Calculated properties

compound  symmetry  system  theory  remark  result
AgLu₂Mg  Fm3̄m, #225  -  PET-OMat-S (machine-learned potential)  -  average volume per atom 24.0 Å³/atom
Fr₂PI₃Br₂  Cm, #8  -  r2SCAN meta-GGA  -  average volume per atom 47.3 Å³/atom
AgCuNb₃  I4mm, #107  -  vdW-DF-cx  -  calculated bandgap energy 0.00 eV
Zn₂PdLaCa  Imm2, #44  (100) in-plane biaxial strain of +1.2%  r2SCAN meta-GGA  -  lowest zone-center optical phonon frequency (negative if imaginary) 73.00 1/cm
Lu₄S₃O₄  Amm2, #38  -  GGA-PBEsol  -  electron effective mass m* 0.29 mₑ
Ga2N  I41/amd  -  GGA-PBEsol  without LO-TO splitting  highest Γ-point phonon frequency 551 1/cm
Sn₂Pb₂In₄Rb₃K  I4mm, #107  -  MACE-MPA-0 (machine-learned potential)  -  E_form -0.21 eV/atom
Sc3Cu2Zn  P4/mmm  -  PET-OMat-S (machine-learned potential)  -  average volume per atom 17.7 Å³/atom